According to r2SCAN+rVV10, the reaction OH* + aniline → NHPh* + H2O on amorphous InGaZnO4 surface with an OH density of 6.9 nm⁻² (1.16 nm² supercell) (remark: one patch of a glass that a learned potential made; other bonds change too; the slab has a lower form) has a Ga-N distance of the bond formed in the reaction, in the product geometry of 1.86 Å. At the r2SCAN+rVV10 level, the reaction GaCH3(g) + NH2* → NH(GaH(CH3))* (insertion in a surface bond) at a surface Al atom on otherwise H-covered AlN(0001) (H on three top atoms in four, a neighbouring Al bears H, 1.00 nm² cell) (remark: the surface rearranged as it relaxed) shows a Ga–N distance for the bond formed in the reaction, in the product of 1.83 Å and a Ga–H distance for the bond formed in the reaction, in the product of 1.79 Å.